•N≡Ga3 dangling bond with an added F, near the interface of SiO₂ on polar-face GaN, 1.1 Å from the SiO₂/N-face GaN(0001̄) interface (interface 2), on the GaN side / HSE06 (remark: one site in one model; the site was built around H, so may be tight; a lower structure may be missing; not checked against measurements) / F binding energy (positive if bound) relative to interstitial F 4.9 Å into GaN, Fermi level at the GaN VBM: 3.53 eV / Eb (positive = bound) vs. F_i at 4.9 Å depth in GaN, EF = (EV + EC)/2 of GaN: 1.92 eV